DFT results

r²SCAN ΔSCF gives an O atom (of a hydroxyl; neighbours Zn at 1.97 Å (which has 4 O), In at 2.12 Å (4 O), In at 2.49 Å (6 O); H at 0.975 Å; 0.97 Å from the defect) at interstitial H (charge +1; as a hydroxyl; nearest metals Zn at 2.4 Å, In at 2.6 Å, In at 2.9 Å, In at 3.1 Å and Ga at 3.2 Å) in a-InGaZnO₄ at a low density of 5.24 g/cm³ (remark: a learned potential made the glass; without the cell's charged background, about 0.2 eV higher per unit of positive charge) a core-level O 1s binding-energy shift (relative to its element's mean in the defect-free film) of 1.90 eV.